First-principles data

[optB88-vdW//rev-vdW-DF2] the reaction N2H4* → NH2NH* + H* on Mo(321) precovered with 2.4 (Cp) per nm², 1.67 nm² cell (remark: the same calculation in rev-vdW-DF2 missed its lab check on clean surfaces' barriers; the layer has a lower arrangement that the search missed): transition-state energy relative to the adsorbed reactant = 0.44 eV, reverse activation energy relative to the separately adsorbed products = 1.22 eV
[optB88-vdW//rev-vdW-DF2] reaction HI* → H* + I* on Ir(111) precovered with 1.9 (Cp) per nm², 1.61 nm² cell (remark: the same calculation in rev-vdW-DF2 missed its lab check on clean surfaces' barriers; the layer rearranges into a lower form than its reference; the layer has a lower arrangement that the search missed; counts from the reactant's rearranged layer; the top may be too high, as its layer is in a higher form than the reactant's; the saddle is mainly another motion than the bond's breaking): transition-state energy relative to the adsorbed reactant = 0.25 eV
[optB88-vdW//rev-vdW-DF2] elementary step CFO* → CF* + O* on O-covered Ru(0001) with 9.8 preadsorbed O atoms per nm², 1.02 nm² cell (remark: the same calculation in rev-vdW-DF2 missed its lab check on clean surfaces' barriers; the barrier may be too high, as the path starts above the reactants' lowest state; the layer rearranges into a higher form than its reference, and a lower one may exist): transition-state energy relative to the adsorbed reactant = 1.68 eV, reverse activation energy relative to the separately adsorbed products = 1.53 eV, change in apparent activation energy relative to the clean surface, both measured from the gas phase = 1.11 eV
[optB88-vdW//rev-vdW-DF2] the reaction CHCHCCHC* → CHCCHC* + CH* on Rh(100) (remark: the same calculation in rev-vdW-DF2 missed its lab check): transition-state energy relative to the adsorbed reactant = 1.14 eV